non-crystalline AlF3, reaction AlH* + F* + H2(g) → AlH2* + HF(g) at a top Al atom (originally bonded to 5 F), 1.39 nm² cell by rev-vdW-DF2//r2SCAN+rVV10 (remark: not checked against measurements; a state may be metastable; one site of one small amorphous model) => reaction energy of the ligand's uptake 2.08 eV
(010) YF3 surface, reaction Y(acac)2* + F* + Hacac(g) → Y(acac)3* + HF(g) at a top Y atom (originally bonded to 8 F), 1.66 nm² cell by r2SCAN+rVV10 (remark: not checked against measurements; a state may be metastable) => reaction energy of the ligand's uptake 0.43 eV
fluorinated monoclinic HfO2(-111), with 18.3 F per nm², reaction Hf(C2H5)2* + F* + Zn(C2H5)2(g) → Hf(C2H5)3* + ZnF(C2H5)(g) at a top Hf atom (originally bonded to already come out onto the surface, 6.3 Å from its site, and has 6 F), in a rebuilt form of the surface, 1.31 nm² cell by HSE06-D3(BJ)//r2SCAN+rVV10 (remark: not checked against measurements; the surface has many rebuilt forms, and lower ones may exist; the surface is metastable, as it has a lower form) => reaction energy of the ligand's uptake 1.25 eV
pristine amorphous Al2O3 surface, reaction Al* + CF3COOH(g) → Al(CF3COO)* + H* (on O) at a top Al atom (originally bonded to 3 O), 1.11 nm² cell by HSE06-D3(BJ)//r2SCAN+rVV10 (remark: not checked against measurements; one patch of a glass that a learned potential made) => reaction energy of the ligand's uptake -2.80 eV
β-ZrF4(100) slab with one ZrF4 unit added, reaction ZrCl2* + F* + SiCl4(g) → ZrCl3* + SiFCl3(g) at the added Zr atom (originally bonded to 6 F), 1.54 nm² cell by HSE06-D3(BJ)//r2SCAN+rVV10 (remark: not checked against measurements) => reaction energy of the ligand's uptake -0.30 eV
bare (010) face of beta-phase Ga2O3, reaction Ga* + H(Me2amd)(g) → Ga(Me2amd)* + H* (on O) (Me2amd = N,N'-dimethylacetamidinate) at a top Ga atom (originally bonded to 3 O), 1.37 nm² cell by RPBE//r2SCAN+rVV10 (remark: not checked against measurements; the surface is metastable, as it has a lower form) => reaction energy of the ligand's uptake -2.05 eV
(100) LiF surface, reaction Li* + NH3(g) → Li(NH3)* at a top Li atom (originally bonded to 5 F), 1.18 nm² cell by rev-vdW-DF2//r2SCAN+rVV10 (remark: not checked against measurements) => reaction energy of the ligand's uptake -0.32 eV
(100) face of β-ZrF4, reaction Zr* + F* + CH3OH(g) → Zr(OCH3)* + HF(g) at a top Zr atom (originally bonded to 6 F), 1.54 nm² cell by r2SCAN+rVV10 (remark: not checked against measurements) => reaction energy of the ligand's uptake -0.05 eV
non-crystalline HfF4, reaction HfCl3* + F* + SiCl4(g) → HfCl4* + SiFCl3(g) at a top Hf atom (originally bonded to 6 F), 1.39 nm² cell by HSE06-D3(BJ)//r2SCAN+rVV10 (remark: not checked against measurements; a state may be metastable; one site of one small amorphous model) => reaction energy of the ligand's uptake 0.26 eV
pristine (101) facet of anatase TiO2, reaction Ti(hfac)* + Hhfac(g) → Ti(hfac)2* + H* (on O) at a top Ti atom (originally bonded to 5 O), 1.55 nm² cell by rev-vdW-DF2//r2SCAN+rVV10 (remark: not checked against measurements; a state may be metastable; crowded by its periodic images) => reaction energy of the ligand's uptake -0.07 eV
AlN(0001), with three F for every four top Al atoms, reaction Al* + F* + HCl(g) → AlCl* + HF(g) at a top Al atom (originally bonded to 3 N and 3 F), 1.33 nm² cell by r2SCAN+rVV10 (remark: not checked against measurements; the polar slab has an unscreened field) => reaction energy of the ligand's uptake -0.02 eV
(10-14) MgCl2 surface, reaction Mg(CH3)* + Cl* + CH4(g) → Mg(CH3)2* + HCl(g) at a top Mg atom (originally bonded to 5 Cl), 1.56 nm² cell by ωB97M-V//r2SCAN+rVV10 (remark: not checked against measurements) => reaction energy of the ligand's uptake 2.87 eV